Computed values

r2SCAN meta-GGA predicts that SrY3Pt8 (P3m1) has a Re(ε) at 633 nm of -0.10 and an imaginary relative permittivity (2nk) at 633 nm of 20.
r2SCAN meta-GGA predicts that Hf2NiRhCu2Al2 (P-4m2) has a Re(ε) at 633 nm of -0.26 and an imaginary relative permittivity (2nk) at 633 nm of 12.